Computed values

formula; case; method; remark; total hafnium spin population [electrons]; total indium spin population [electrons]; total lithium spin population [electrons]; total oxygen spin population [electrons]
monoclinic HfO2; indium-lithium pair (In_Hf–Li_i), charge -1, spin 1/2, about C1 symmetry; PBEsol on HSE06 geometries; this charge is never the stable one; 0.62; 0.00; 0.01; 0.36